First-principles data

Calculations on intermetallic WNb in Fd-3m with PBEsol+DMFT yield a max. long-lived d moment (PM state) of 0.080 μB, a largest instantaneous d-shell magnetic moment of 1.711 μB and a mass enhancement factor of 1.051.